DFT results

amorphous InGaZnO4 cooled from the melt at 270 K/ps, O atom (bonded to 3 In and 1 Ga; 2.77 Å from the defect) at an O vacancy holding one H (charge -1; as H on metal; the missing O was bonded to 2 In and 1 Ga; nearest metals Zn at 1.5 Å, In at 1.9 Å, Zn at 2.1 Å, Zn at 2.6 Å and Ga at 3.0 Å) by DFT-r2SCAN (remark: such values missed their lab check; a learned potential made the glass; metals trap two of the electrons, and in HSE06 such forms are almost never as stable as charge +1; includes a lasting rearrangement of the glass) => ¹⁷O quadrupolar coupling constant C_Q -1.64 MHz, asymmetry η_Q of the quadrupole coupling tensor 0.76